crystal, symmetry, case, method, γ_surf [J/m^2]
TaNb4Mn5, P4/mmm, "(101) surface, 5.9 Å film", MACE-MPA-0 (machine-learned potential), 2.65
MgGaNO, Pca21, "(100) surface, 11.2 Å film", GGA-PBEsol, 1.58
SrCaSi, F-43m, "(110) surface, 10.4 Å film", MACE-MPA-0 (machine-learned potential), 0.61
CoAgCu(001), "C2/m, monoclinic", 13.5 Å film, GGA-PBEsol, 1.33